Calculated properties

1. H$_{3}$CuZnO$_{3}$Cl (P2$_{1}$/m), neutral oxygen vacancy (site 1 of 2), 36-atom host supercell: hybrid DFT (HSE06) (remark: doubtful) computed largest gap near E$_{F}$ 2.275 eV
2. Hf2ZrC2N (P3m1), (11-20) surface, 9.8 Å film: MS-B86bl (remark: doubtful: it includes the strain energy of another functional's geometry) surface energy σ 3.3 J/m^2
3. Cd$_{2}$ZnSSe$_{2}$ (Pm), tellurium-for-selenium substitution (site 3 of 4), 1/8 substitution: PET-OMat-S (machine-learned potential) energy of substitution 0.6 eV
4. BaSi$_{2}$ (C2/m), gallium-for-silicon substitution (site 2 of 2), 1/16 substitution: optB88-vdW (remark: doubtful: the average over energy may be far from the value at the Fermi level itself, and can even change the other way) DOS within ~0.4 eV of E$_{F}$ 0.378 states/eV per atom
5. HfPdCuIn(110) slab (F$\bar{4}$3m), film thickness 11.3 Å: TM DOS within ~0.2 eV of E$_{F}$ 0.569 states/eV per atom
6. Cu$_{4}$Hg$_{2}$Si$_{2}$Te$_{7}$S (P1): PET-MAD-S 1.6+D3(BJ) (machine-learned potential) V/N 26 Å³/atom
7. WNbCr$_{2}$C$_{3}$ (Cm): DFT (r2SCAN) (remark: doubtful) unit-cell parameter a 5.218 Å, lattice constant b 3.012 Å, c-axis lattice parameter 9.645 Å, ρ 9.284 g cm⁻³, mean nearest-neighbor separation 2.061 Å, mean separation ⟨d⟩ between chromium and its 3 closest neighbors 2.001 Å
8. BaSrPBr (R3m): PET-OMat-S+D3(BJ) (machine-learned potential) (remark: without LO-TO splitting) highest Γ-point phonon frequency 225 1/cm